{"compound": "hexagonal CeAgPb", "space_group": "P6₃mc", "system": "(101̄0)-oriented surface, t_film = 4.2 Å", "method": "PBEsol", "workfunction [eV]": 4.14}
{"compound": "Si3C2Ge", "space_group": "Pmn21", "system": "(110) surface, 8.9 Å film", "method": "r2SCAN", "workfunction [eV]": 4.41}
{"compound": "rhombohedral Y₄N₃", "space_group": "R3̄m", "system": "(112̄0)-oriented surface, t_film = 8.6 Å", "method": "r2SCAN", "workfunction [eV]": 2.89}
{"compound": "Ag2WSe4", "system": "Nb substituting for W in a sheet, 1 in 4", "method": "BEEF-vdW", "workfunction [eV]": 5.74}
{"compound": "monoclinic YAu₆Al", "space_group": "C2/m", "system": "(010)-oriented surface, t_film = 4.3 Å", "method": "PBEsol", "workfunction [eV]": 4.72}
{"compound": "tetragonal Nb₅Ru₃", "space_group": "P4/mmm", "system": "(110)-oriented surface, t_film = 9.0 Å", "method": "PBEsol", "workfunction [eV]": 4.31}
{"compound": "hexagonal Ca₂Pd₃Sb", "space_group": "P6₃/mmc", "system": "(101̄0)-oriented surface, t_film = 4.8 Å", "method": "TASK", "workfunction [eV]": 2.59}
{"compound": "tetragonal Mg₃IrAu₂", "space_group": "P4/mmm", "system": "(101)-oriented surface, t_film = 15.0 Å", "method": "r2SCAN", "workfunction [eV]": 4.02}
{"compound": "Ca3PdZn8", "space_group": "C2/m", "system": "(100) surface, 8.7 Å film", "method": "optB88-vdW", "workfunction [eV]": 2.56}
{"compound": "tetragonal Ir₄Pt₅", "space_group": "I4/mmm", "system": "(100)-oriented surface, t_film = 8.2 Å", "method": "v2-sregTM", "workfunction [eV]": 5.19}
{"compound": "Ni₅SiSe₂", "system": "neutral nickel on the selenium site in a sheet, supercell size: 32 atoms", "method": "HSE06", "remark": "doubtful", "workfunction [eV]": 4.49}
{"compound": "orthorhombic Nb₆Mo₅Ru", "space_group": "Immm", "system": "(001)-oriented surface, t_film = 6.8 Å", "method": "r²SCAN+D3(BJ)-ATM", "workfunction [eV]": 4.67}
{"compound": "Ca₂Mg₂Cu", "system": "(112̄0) surface slab, about 8 Å thick, orientation given in the ordered crystal's axes, with lithium in place of the outermost calcium", "method": "HSE06", "workfunction [eV]": 3.41}
{"compound": "trigonal Ru₂Rh", "space_group": "P3̄m1", "system": "(0001)-oriented surface, t_film = 12.8 Å", "method": "LDA", "workfunction [eV]": 5.24}
{"compound": "trigonal Rh₂Pt", "space_group": "P3̄m1", "system": "(0001)-oriented surface, t_film = 13.2 Å", "method": "TM", "workfunction [eV]": 5.27}
{"compound": "hexagonal Ca₃PdIn₃Sn₂", "space_group": "P6̄2m", "system": "(101̄0)-oriented surface, t_film = 13.1 Å", "method": "BEEF-vdW", "workfunction [eV]": 3.61}
{"compound": "triclinic V₂Ni₁₃", "space_group": "P1̄", "system": "(001)-oriented surface, t_film = 12.3 Å", "method": "PBEsol", "workfunction [eV]": 4.77}
{"compound": "orthorhombic ordered Hf₀.₅Ti₀.₅NbO₄", "space_group": "Imm2", "system": "(100)-oriented surface, t_film = 10.1 Å", "method": "PBEsol", "remark": "doubtful: a label or description may not fit the structure that was computed", "workfunction [eV]": 4.04}
{"compound": "Hf₃Si₂", "system": "(101) surface slab, around 8 angstroms thick, outermost hafnium swapped out for zirconium", "method": "r2SCAN", "workfunction [eV]": 3.63}
{"compound": "ScGe", "system": "(001) film, about 10 Å thick, with Y for the outermost Sc", "method": "PBEsol", "workfunction [eV]": 2.77}
{"compound": "TaW2Mo", "space_group": "Imm2", "system": "(010) surface, 11.2 Å film", "method": "optB86b-vdW", "workfunction [eV]": 4.89}
{"compound": "tetragonal Ca₅PdAg₄", "space_group": "P4/mmm", "system": "(101)-oriented surface, t_film = 10.6 Å", "method": "HSE06", "workfunction [eV]": 3.16}
{"compound": "tetragonal IrCoPtAl", "space_group": "P4mm", "system": "(110)-oriented surface, t_film = 3.9 Å", "method": "LDA", "workfunction [eV]": 5.07}
{"compound": "TiIr2Ga", "space_group": "I4/mmm", "system": "(100) surface, 4.1 Å film", "method": "PBEsol", "workfunction [eV]": 4.27}
{"compound": "trigonal TiTa₆Nb₂", "space_group": "P3̄m1", "system": "(112̄0)-oriented surface, t_film = 6.9 Å", "method": "PBEsol", "workfunction [eV]": 4.84}
{"compound": "tetragonal Ir₃Zn", "space_group": "I4/mmm", "system": "(100)-oriented surface, t_film = 5.7 Å", "method": "HSE06", "workfunction [eV]": 5.37}
{"compound": "tetragonal ScTa₄Fe₅", "space_group": "P4/mmm", "system": "(110)-oriented surface, t_film = 6.4 Å", "method": "PBEsol", "workfunction [eV]": 4.49}
{"compound": "rhombohedral Ru₃PtAl₄", "space_group": "R3̄m", "system": "(112̄0)-oriented surface, t_film = 10.5 Å", "method": "r2SCAN", "workfunction [eV]": 4.76}
{"compound": "ordered Ta₂W₀.₅Mo₀.₅", "system": "(110) surface slab, thickness t ≈ 9 Å", "method": "rev-vdW-DF2", "workfunction [eV]": 4.93}
{"compound": "Co2Pt2Cu3", "space_group": "C2/m", "system": "(001) surface, 11.9 Å film", "method": "r2SCAN", "workfunction [eV]": 4.43}
{"compound": "rhombohedral IrCo₂NiGa₄", "space_group": "R3̄m", "system": "(112̄0)-oriented surface, t_film = 6.2 Å", "method": "HISS", "remark": "doubtful", "workfunction [eV]": 4.74}
{"compound": "orthorhombic Fe₂Co₅Si", "space_group": "Pbam", "system": "(100)-oriented surface, t_film = 12.0 Å", "method": "HSE06", "workfunction [eV]": 4.01}